Simulation summary

Q: What does HSE give for the Hf_Al–O_i center in alpha-Al2O3 (q = +2, S = 1/2, approximately C1 symmetry)?
A: The sum of Al atomic spin populations is 0.00 electrons, the sum of Hf atomic spin populations is 0.00 electrons and the sum of O atomic spin populations is 1.01 electrons.